Computed values

Formula  Symmetry  Theory  E_above_hull [meV/atom]  Density ρ [g/cm3]  Formation energy with SOC [eV atom⁻¹]
Cs2SrCrI6  C2/m  r2SCAN+U+rVV10  26  4.38  -1.453